With r²SCAN, we obtain for hexagonal La3NiAl5 [P-62m, hexagonal] a density of states within about 0.4 eV of the Fermi level of 0.614 states/eV per atom.

With HISS, we obtain for Hf_Nb in tetragonal NbMo3 [P4/mmm, tetragonal] (1 in 8) a density of states within about 0.4 eV of the Fermi level of 0.396 states/eV per atom.

Calculations on Cu_Ni (site 2 of 7) in monoclinic CoNi7Ge4 [Pm, monoclinic] (1 in 14) with r2SCAN+rVV10 yield a density of states within about 0.4 eV of the Fermi level of 0.473 states/eV per atom.

With r²SCAN, we obtain for Hf2PdAg3 [P4mm] a density of states within about 0.4 eV of the Fermi level of 0.387 states/eV per atom.

With v2-sregTM, we obtain for H_i^{0} in tetragonal ordered In2.5Ga0.5S4 [I-4, tetragonal] (28-atom cell) a density of states within about 0.4 eV of the Fermi level of 0.226 states/eV per atom.

Calculations on a vanadium substitutional on Nb in rhombohedral HfNb2Fe9 [R-3m, rhombohedral] (1 in 6) with r²SCAN (remark: doubtful) yield a density of states within about 0.4 eV of the Fermi level of 0.710 states/eV per atom, a spin polarisation near the Fermi level of -5.29 %, a net spin moment of the cell of 53.95 μB and a largest spin moment on one atom of 2.603 μB.

Calculations on Nb_Hf (site 4 of 4) in rhombohedral Hf4TiV2N7 [R3m, rhombohedral] (25% Nb) with HSE (remark: not the ground state; doubtful) yield a density of states within about 0.4 eV of the Fermi level of 0.341 states/eV per atom.

Calculations on As_In in indium(II) telluride-II (12.5% As) with v2-sregTM yield a density of states within about 0.4 eV of the Fermi level of 0.443 states/eV per atom.

With GGA-PBEsol, we obtain for Pd_Au in orthorhombic Ba2AuSn3 [Fmmm, orthorhombic] (1 in 4) a density of states within about 0.4 eV of the Fermi level of 0.449 states/eV per atom.

Calculations on V_S^{0} (next to 4 Ni) in rhombohedral Ni6AgS8 [R-3, rhombohedral] (30-atom cell) with SOGGA yield a density of states within about 0.4 eV of the Fermi level of 0.575 states/eV per atom.

Calculations on triclinic Mo4ReS5Se5 [P1, triclinic] with r2SCAN+D3(BJ)-ATM yield a density of states within about 0.4 eV of the Fermi level of 0.436 states/eV per atom, a spin polarisation near the Fermi level of 7.91 % and a largest spin moment on one atom of 0.416 μB.

Calculations on Ta_Ru^{0} in cubic TaRu3B [Pm-3m, cubic] (35-atom cell) with HSE yield a density of states within about 0.4 eV of the Fermi level of 0.287 states/eV per atom.